Computed values

Mn-Fe-Al compound MnFe4Al3 (No. 123)
functional: r²SCAN
Mn magnetic moment: 3.56 μB

aluminum carbide Al2C (No. 194)
functional: r²SCAN
⟨q_Bader⟩(C): -3.27 e